Computed values

* BSe in R-3m, +2% biaxial strain in the (0001) plane: r2SCAN+D3(BJ) lattice parameter a 3.316 Å, theoretical density 4.460 g/cc, nearest-neighbor distance averaged over all atoms 1.898 Å, minimum first-shell coordination distance d_min of Se 2.118 Å, longest Se–neighbour distance in the first coordination sphere 2.118 Å
* cubic LaFeF6 in Fm-3m, +1.6% biaxial (110) strain at constant perpendicular cell length: HSE06 theoretical bandgap 5.21 eV